Li9SrPd3 [C2/m], (11-2) surface by r2SCAN+rVV10 => γ_surf 0.7 J m⁻²
(21-30) wurtzite gallium nitride surface by DFT (r2SCAN) => γ_surf 2.0 J m⁻²
(013) orthorhombic V5InC2 surface [Immm] by DFT (r2SCAN) => γ_surf 2.2 J m⁻²
(010) orthorhombic Ti5As3 surface [Pnma] by DFT (r2SCAN) => γ_surf 1.3 J m⁻²
ScPd [Pm-3m], (111) surface by DFT (r2SCAN) => γ_surf 1.5 J m⁻²
LaMg2Cu9 [P63/mmc], (0001) surface by DFT (r2SCAN) => γ_surf 1.4 J m⁻²
tetragonal Ba3SiO5 (tribarium silicate) [I4/mcm], (101) slab by r2SCAN+rVV10 => γ_surf 1.0 J m⁻²
(10-3) monoclinic TlAuBr4 surface [C2/c] by r2SCAN+rVV10 => γ_surf 0.3 J m⁻²
LiNb2O5 [Cmcm], (021) surface by DFT (r2SCAN) => γ_surf 0.9 J m⁻²
6R-CaSi2 [R-3m], (10-17) surface by r2SCAN+rVV10 => γ_surf 0.9 J m⁻²
(001) monoclinic Pd7Te3 surface [C2/m] by DFT (r2SCAN) => γ_surf 0.6 J m⁻²
(40-1) monoclinic Cr3Ni7 surface [C2/m] by DFT (r2SCAN) => γ_surf 2.6 J m⁻²
(310) tetragonal MnPd4 surface [I4/m] by DFT (r2SCAN) => γ_surf 1.7 J m⁻²
(100) orthorhombic ordered Mg0.75Zn0.25Te surface [Pmm2] by r2SCAN+rVV10 => γ_surf 0.5 J m⁻²
(112) orthorhombic Ca3CuAg surface [Pmc21] by r2SCAN+rVV10 => γ_surf 0.8 J m⁻²
(10-10) hexagonal Ti5Si3B surface [P63/mcm] by DFT (r2SCAN) => γ_surf 2.1 J m⁻²
(001) tetragonal La2Pd4GaGe3 surface [P4mm] by DFT (r2SCAN) => γ_surf 1.1 J m⁻²
monoclinic AlTaO4 (aluminum tantalate) [C2/m], (40-1) slab by r2SCAN+rVV10 => γ_surf 1.1 J m⁻²
(111) tetragonal UMgPd6 surface [P4/mmm] by DFT (r2SCAN) => γ_surf 1.6 J m⁻²
(015) orthorhombic FeIr2 surface [Immm] by DFT (r2SCAN) => γ_surf 2.4 J m⁻²
(001) monoclinic Ba4CaZnSi8B4O28 surface [Cm] by DFT (r2SCAN) => γ_surf 1.1 J m⁻²
(101) orthorhombic Hf2Ti3Ge4 surface [Pnma] by DFT (r2SCAN) => γ_surf 1.9 J m⁻²
(001) tetragonal Sc3SiN surface [P4/mbm] by DFT (r2SCAN) => γ_surf 1.3 J m⁻²
(211) tetragonal CuAlGeTe4 surface [I-4] by r2SCAN+rVV10 => γ_surf 0.5 J m⁻²
W3Ru5B2 [P4/mbm], (410) surface by r2SCAN+rVV10 => γ_surf 2.9 J m⁻²
(121) orthorhombic Ca3Pd4As4 surface [Immm] by DFT (r2SCAN) => γ_surf 0.8 J m⁻²
(010) monoclinic CdIn4Sb4Se surface [Cm] by r2SCAN+rVV10 => γ_surf 0.5 J m⁻²
TiW3 [Immm], (010) surface by DFT (r2SCAN) => γ_surf 3.1 J m⁻²
(110) orthorhombic Y3InSe6 surface [Cmc21] by r2SCAN+rVV10 => γ_surf 0.6 J m⁻²
(310) cubic ordered Hg0.75Cd0.25Te surface [P-43m] by r2SCAN+rVV10 => γ_surf 0.3 J m⁻²
(11-20) hexagonal TaRhGa surface [P63/mmc] by DFT (r2SCAN) => γ_surf 2.1 J m⁻²
(321) Cr3Si-type Nb3Sb surface by DFT (r2SCAN) => γ_surf 2.1 J m⁻²